{"formula": "SrSc6Bi3", "sg": "P4mm, #99", "case": "partner: MgO(001)", "xc": "DFT (r2SCAN)", "Wad on MgO(001) (r2SCAN) [J/m2]": 1.69}